Formula & Symmetry & Theory & Interband ε$_2$ averaged over 800–2500 nm \\
\hline
InSc$_2$N & P6$_3$/mmc, #194 & r2SCAN & 18 \\